trigonal ordered WS<sub>1.5</sub>Se<sub>0.5</sub> in No. 156 was studied in rVV10, where its V/N equals 19.3 Å3/atom.
An ultrathin sheet of SbI<sub>3</sub> (antimony triiodide) (in-plane ε<sub>xx</sub> = ε<sub>yy</sub> = -0.8%) was studied in r²SCAN, where its lowest zone-center optical phonon frequency (negative if imaginary) equals 30.75 cm-1.
Within PBEsol+D3(BJ), rhombohedral Rb<sub>3</sub>Au<sub>3</sub>Sb<sub>2</sub> in No. 166 (-0.75% [0001] uniaxial strain) is found to have an electron band mass of 0.15 m₀.
Within PBEsol, rhombohedral La<sub>2</sub>ScAlO<sub>6</sub> in No. 148 (+1% [1-100] uniaxial strain) is found to have a unit cell dimension c of 13.44 Å, a crystallographic density D<sub>x</sub> of 6.191 g/cm^3, an avg. NN distance r<sub>NN</sub> of 2.023 Å, a shortest bond length from La to its first coordination sphere of 2.382 Å, a maximum distance from La to its first-shell neighbors of 2.495 Å and a mean transverse strain ε<sub>trans</sub> of -0.280 %.
Within PET-MAD-S 1.6 (machine-learned potential), monoclinic Na<sub>3</sub>F<sub>2</sub>Cl in No. 12 is found to have a V/N of 15.4 Å3/atom.
Within HSE06@PBE, tetragonal Rb<sub>2</sub>Mg<sub>2</sub>SbBi in No. 99 (+1% [001] uniaxial strain) is found to have a calculated band gap E<sub>g</sub> of 1.17 eV.
trigonal ordered Sn<sub>0.5</sub>Ge<sub>0.5</sub>Pb<sub>2</sub> in No. 156 (external pressure of 0.5 GPa) was studied in r²SCAN, where its change in cell volume equals -1.403 %.
V2Se5 in Pbam was studied in PBEsol, where its density of states within about 0.4 eV of the Fermi energy equals 0.688 states/eV per atom and its energy relative to the I4/mmm phase equals -169.6 meV/atom.